First-principles data

[HSE06+D3(BJ)] Te2As2S [C2/m, No. 12]: calculated VBM–CBM gap = 0.85 eV